First-principles data

* WSeTe [No. 62], two-dimensional crystal, 2 layers: HSE06@PBE valence band maximum below the vacuum level 4.84 eV
* Cd3SSeTe [No. 44], (100)-oriented surface, 6.6 Å film: GGA-PBE computed VBM–CBM gap 1.22 eV